DFT results

amorphous In-Ga mixed oxide with a molar In-to-Ga ratio of 2:1, O atom (bonded to 3 Ga; 3.58 Å from the defect) at interstitial H (charge -1; as a hydroxyl; nearest metals Ga at 2.3 Å, In at 2.4 Å, In at 2.5 Å, In at 2.7 Å and In at 2.8 Å)
functional: LAK on r2SCAN geometries
remark: such values missed their lab check; a learned potential made the glass; it may ionize in a larger cell; metals trap two of the electrons, and in HSE06 such forms are almost never as stable as charge +1
¹⁷O quadrupolar coupling constant C_Q: 5.68 MHz

amorphous InGaZnO_x (In/Ga/Zn molar ratio 3/2/1), O atom (bonded to 1 In and 2 Ga; 3.82 Å from the defect) at interstitial H (charge -1; as a hydroxyl; nearest metals Zn at 2.4 Å, Ga at 2.4 Å, Ga at 2.5 Å, Ga at 2.7 Å and In at 2.9 Å)
functional: HSE06 on r2SCAN geometries
remark: such values missed their lab check; a learned potential made the glass; metals trap two of the electrons, and in HSE06 such forms are almost never as stable as charge +1; includes a lasting rearrangement of the glass
¹⁷O quadrupolar coupling constant C_Q: 5.69 MHz

amorphous Ga-Zn mixed oxide with a molar Ga-to-Zn ratio of 2:1, O atom (bonded to 1 Ga and 2 Zn at 1.82 to 2.10 Å), undefected host, quenched structure no. 5
functional: HSE06 on r2SCAN geometries
remark: such values missed their lab check; a learned potential made the glass; the sign means little, as η is near 1
¹⁷O quadrupolar coupling constant C_Q: -5.03 MHz

amorphous InGaZnO_x (In/Ga/Zn molar ratio 2/3/1), O atom (bonded to 1 Ga and 2 Zn; 3.19 Å from the defect) at interstitial H (charge -1; as H on metal; nearest metals In at 2.0 Å, In at 2.0 Å, Ga at 2.6 Å, Zn at 3.2 Å and In at 3.3 Å)
functional: LAK on r2SCAN geometries
remark: such values missed their lab check; a learned potential made the glass; usually not the lowest form at this charge
¹⁷O quadrupolar coupling constant C_Q: 5.18 MHz

amorphous In-Ga mixed oxide with a molar In-to-Ga ratio of 1:5, O atom (bonded to 1 In and 2 Ga; 2.90 Å from the defect) at an O vacancy (charge +2; the missing O was bonded to 3 Ga; nearest metals Ga at 1.7 Å, Ga at 2.1 Å, Ga at 2.2 Å, Ga at 2.5 Å and Ga at 3.3 Å)
functional: HSE06 on r2SCAN geometries
remark: such values missed their lab check; a learned potential made the glass
¹⁷O quadrupolar coupling constant C_Q: 5.81 MHz

amorphous InGaZnO_x (In/Ga/Zn molar ratio 1/4/1), O atom (neighbours Ga at 1.83 Å (which has 4 O), Ga at 1.97 Å (5 O), In at 2.16 Å (5 O); 3.82 Å from the defect) at an O vacancy (charge 0; the missing O was bonded to 1 Ga and 2 Zn; nearest metals Zn at 1.5 Å, Ga at 1.7 Å, Zn at 1.9 Å, Ga at 3.2 Å and In at 3.6 Å)
functional: LAK on r2SCAN geometries
remark: such values missed their lab check; a learned potential made the glass; includes a lasting rearrangement of the glass
¹⁷O quadrupolar coupling constant C_Q: 4.14 MHz
electric field gradient asymmetry parameter: 0.41

amorphous Ga-Zn mixed oxide with a molar Ga-to-Zn ratio of 5:1, O atom (bonded to 2 Ga and 1 Zn; 3.93 Å from the defect) at an O vacancy holding one H (charge +1; as H on metal; the missing O was bonded to 3 Ga; nearest metals Ga at 1.9 Å, Ga at 2.0 Å, Ga at 2.1 Å, Ga at 3.0 Å and Ga at 3.5 Å)
functional: LAK on r2SCAN geometries
remark: such values missed their lab check; a learned potential made the glass; the sign means little, as η is near 1
¹⁷O quadrupolar coupling constant C_Q: -4.21 MHz

amorphous In-Zn mixed oxide with a molar In-to-Zn ratio of 2:1, O atom (bonded to 1 In and 3 Zn; 3.11 Å from the defect) at interstitial H (charge +1; as a hydroxyl; nearest metals Zn at 2.4 Å, Zn at 2.5 Å, In at 2.6 Å, Zn at 2.6 Å and Zn at 3.0 Å)
functional: HSE06 on r2SCAN geometries
remark: such values missed their lab check; a learned potential made the glass
¹⁷O quadrupolar coupling constant C_Q: 2.14 MHz

amorphous InGaZnO4 quenched at 3 K/ps, O atom (bonded to 1 In, 1 Ga and 2 Zn; 3.61 Å from the defect) at an O vacancy holding one H (charge -1; as H on metal; the missing O was bonded to 3 Ga; nearest metals Ga at 1.7 Å, Ga at 2.0 Å, Ga at 2.2 Å, Ga at 3.0 Å and Zn at 3.3 Å)
functional: LAK on r2SCAN geometries
remark: such values missed their lab check; a learned potential made the glass; metals trap two of the electrons, and in HSE06 such forms are almost never as stable as charge +1
¹⁷O quadrupolar coupling constant C_Q: -2.54 MHz

amorphous In-Ga oxide (In:Ga = 1:2), O atom (bonded to 1 In and 2 Ga; 2.04 Å from the defect) at interstitial H (charge +1; as a hydroxyl; nearest metals Ga at 2.4 Å, In at 2.6 Å, In at 2.7 Å, In at 3.0 Å and Ga at 3.1 Å)
functional: LAK on r2SCAN geometries
remark: such values missed their lab check; a learned potential made the glass
¹⁷O quadrupolar coupling constant C_Q: 4.34 MHz